HSE12s gives the (11-20) face of KCuSe [P63/mmc, hexagonal] (film thickness 4.1 Å) a computed lowest direct bandgap of 2.732 eV.
mBEEF gives RbLi2F3 [Immm, orthorhombic] a computed lowest direct bandgap of 8.617 eV.
HSE06 gives the (010) face of ordered Rb0.6Li0.4I [Immm, orthorhombic] (film thickness 12.2 Å) a computed lowest direct bandgap of 4.287 eV.
PBEsol predicts that the (100) surface of CaAl2Te4 [I422] (12.0 Å film) has a computed lowest direct bandgap of 1.660 eV.
r²SCAN predicts that the (100) face of Li2ZnSiS4 [I-4, tetragonal] (film thickness 8.3 Å) has a computed lowest direct bandgap of 3.681 eV.
r²SCAN predicts that SrCdAsI [R-3m, rhombohedral] has a computed lowest direct bandgap of 1.068 eV.
HSE06 predicts that the (110) surface of BiGaSe3 [P21/m] (13.9 Å film) has a computed lowest direct bandgap of 1.822 eV.
r²SCAN predicts that the (001) face of GeSi2 [Pmna, orthorhombic] (5.5-Å-thick slab passivated with hydrogen) has a computed lowest direct bandgap of 2.100 eV.